| Formula | Symmetry | System | Theory | Remark | Result |
|---|---|---|---|---|---|
| ZnPdCuSn | I-4m2 | - | DFT (PBEsol) | - | average DOS within approximately ±0.2 eV of the Fermi level 0.292 states/eV per atom; Fermi-surface average of vF 7.878 10⁵ m/s; GH 35.11 GPa; Hill-averaged Young's modulus 96.56 GPa; C11 162.4 GPa; C12 124.4 GPa |
| Y2ScZrP4 | P2/m | - | revTPSS | - | average DOS within approximately ±0.2 eV of the Fermi level 0.218 states/eV per atom |
| IrPt2Cu | Pmmm | - | DFT (r2SCAN) | - | average DOS within approximately ±0.2 eV of the Fermi level 1.016 states/eV per atom; Fermi-surface average of vF 3.041 10⁵ m/s; GH 92.05 GPa; Hill-averaged Young's modulus 247.6 GPa; Poisson's ratio (Voigt–Reuss–Hill average) 0.345; longitudinal acoustic velocity (polycrystalline average) 4.536 km/s |
| Ru2RhAl3 | Cmmm | - | r2SCAN+rVV10 | - | average DOS within approximately ±0.2 eV of the Fermi level 0.607 states/eV per atom |
| MgNb2Rh3 | P4/mmm | - | DFT (PBEsol) | - | average DOS within approximately ±0.2 eV of the Fermi level 0.858 states/eV per atom; intraband plasma frequency ωp (isotropic average) 5.798 eV; ħω_p,ab 6.150 eV; c-axis unscreened plasma energy 5.021 eV; directionally averaged resistivity–mean free path product 7.780 10⁻¹⁶ Ω m²; resistivity–mean free path product in the basal plane 6.810 10⁻¹⁶ Ω m² |
| Al2Sn2Se3S | Fmm2 | -3% uniaxial strain along [010] | hybrid DFT (HSE06) | - | average DOS within approximately ±0.2 eV of the Fermi level 0.218 states/eV per atom; strain energy Es 1.893 meV/atom; σ (uniaxial, tension positive) -0.907 GPa |
| SrPtZn | P6_3/mmc | - | PBEsol+SOC | doubtful | average DOS within approximately ±0.2 eV of the Fermi level 0.372 states/eV per atom |
| ZrTiTa2Mo6 | Amm2 | (001) in-plane biaxial strain of -1.5% | DFT (r2SCAN) | - | average DOS within approximately ±0.2 eV of the Fermi level 0.807 states/eV per atom; strain energy Es 7.383 meV/atom; mean in-plane stress (negative in compression) -4.814 GPa |
| WTi4C5 | I4/m | - | HSE12s | - | average DOS within approximately ±0.2 eV of the Fermi level 0.217 states/eV per atom |
| caesium ozonide | P2_1 | with the lattice vectors of RbO3 | r2SCAN+rVV10 | - | average DOS within approximately ±0.2 eV of the Fermi level 0.928 states/eV per atom |
| 211 MAX phase Zr2AlC | - | - | hybrid DFT (HSE06) | - | average DOS within approximately ±0.2 eV of the Fermi level 0.249 states/eV per atom |
| La2Zn3Al | Cm | - | DFT (LDA) | - | average DOS within approximately ±0.2 eV of the Fermi level 0.699 states/eV per atom |
| TiAl4 | R-3m | - | DFT (PBEsol) | - | average DOS within approximately ±0.2 eV of the Fermi level 0.565 states/eV per atom; intraband plasma frequency ωp (isotropic average) 5.878 eV; ħω_p,ab 6.812 eV; c-axis unscreened plasma energy 3.296 eV; directionally averaged resistivity–mean free path product 10.09 10⁻¹⁶ Ω m²; resistivity–mean free path product in the basal plane 7.839 10⁻¹⁶ Ω m² |
| TiRu2RhAl2 | P4mm | - | hybrid DFT (HSE06) | - | average DOS within approximately ±0.2 eV of the Fermi level 0.249 states/eV per atom |
| TaAlRu4 | F-43m | - | HISS | - | average DOS within approximately ±0.2 eV of the Fermi level 0.777 states/eV per atom |
| Ti3Zn2In | P4/mmm | - | DFT (r2SCAN) | - | average DOS within approximately ±0.2 eV of the Fermi level 1.010 states/eV per atom |
| TaAgZn2 | P4mm | - | vdW-DF2 | - | average DOS within approximately ±0.2 eV of the Fermi level 0.348 states/eV per atom; Fermi-surface average of vF 6.373 10⁵ m/s |
| La2TeS | R3m | - | HISS | doubtful: the average over energy may be far from the value at the Fermi level itself, and can even change the other way | average DOS within approximately ±0.2 eV of the Fermi level 0.094 states/eV per atom |
| ScZrN | P-6m2 | (11-20) in-plane biaxial strain of -0.75% | HSEsol | - | average DOS within approximately ±0.2 eV of the Fermi level 0.213 states/eV per atom; strain energy Es 1.656 meV/atom; mean in-plane stress (negative in compression) -2.311 GPa |
| InGaTe | P3m1 | uniaxial strain ∥ [0001]: +2% | DFT (PBEsol) | - | average DOS within approximately ±0.2 eV of the Fermi level 0.331 states/eV per atom; Fermi-surface average of vF 9.151 10⁵ m/s; strain energy Es 0.713 meV/atom; σ (uniaxial, tension positive) 0.555 GPa |
| La3Zn2Ga | P4/mmm | (100) in-plane biaxial strain of +0.75% | r2SCAN+SOC | - | average DOS within approximately ±0.2 eV of the Fermi level 1.031 states/eV per atom; strain energy Es 0.565 meV/atom; mean in-plane stress (negative in compression) 0.489 GPa |
| CaPdGa2Sn | I4mm | - | hybrid DFT (HSE06) | - | average DOS within approximately ±0.2 eV of the Fermi level 0.248 states/eV per atom |
| TiPt2Cu | I4/mmm | - | TM | - | average DOS within approximately ±0.2 eV of the Fermi level 0.431 states/eV per atom; Fermi-surface average of vF 5.009 10⁵ m/s |
| Ga3AlN3As | Pm | -2.4% biaxial strain in the (001) plane | DFT (PBEsol) | - | average DOS within approximately ±0.2 eV of the Fermi level 0.089 states/eV per atom; strain energy Es 12.79 meV/atom; mean in-plane stress (negative in compression) -6.114 GPa |
| NiTa | P4/nmm | - | DFT (LDA) | - | average DOS within approximately ±0.2 eV of the Fermi level 0.544 states/eV per atom; Fermi-surface average of vF 4.229 10⁵ m/s; GH 86.13 GPa; Hill-averaged Young's modulus 231.2 GPa; C11 309.7 GPa; C12 222.8 GPa |
| PbRu2O6 | P-31m | with the lattice vectors of PbMn2O6 | DFT (PBEsol) | - | average DOS within approximately ±0.2 eV of the Fermi level 0.638 states/eV per atom |
| V4GeSiN2 | P-6m2 | - | SCAN | - | average DOS within approximately ±0.2 eV of the Fermi level 0.815 states/eV per atom |
| NbMnGa | I4mm | - | DFT (r2SCAN) | doubtful: it relaxed to a cell whose proportions differ from the given one's by over 8% | average DOS within approximately ±0.2 eV of the Fermi level 0.604 states/eV per atom; Fermi-surface average of vF 2.627 10⁵ m/s; spin polarization near the Fermi level -4.51 %; GH 52.74 GPa; Hill-averaged Young's modulus 137.9 GPa; C11 147.8 GPa |
| Y2ZnIn | P4/mmm | -1.2% uniaxial strain along [001] | PBEsol+SOC | - | average DOS within approximately ±0.2 eV of the Fermi level 0.737 states/eV per atom; Fermi-surface average of vF 3.080 10⁵ m/s |
| MgPtPd2 | P4/mmm | +2% biaxial strain in the (001) plane, other dimensions held | HSE12s | - | average DOS within approximately ±0.2 eV of the Fermi level 0.559 states/eV per atom; Fermi-surface average of vF 5.605 10⁵ m/s; strain energy Es 11.26 meV/atom; mean in-plane stress (negative in compression) 5.625 GPa |
| CsZn4Bi3 | P4/mmm | - | TASK | - | average DOS within approximately ±0.2 eV of the Fermi level 0.094 states/eV per atom |
| Pd5Mg | P-62m | - | hybrid DFT (HSE06) | doubtful | average DOS within approximately ±0.2 eV of the Fermi level 0.765 states/eV per atom |